First-principles data

crystal & space group & theory & volume [Å³ per atom] \\
\hline
SrMgIn2 & Fm-3m & HSE06 & 27.7 \\
ordered Al0.5Sc0.5N & No. 12 & r2SCAN+SOC & 9.9 \\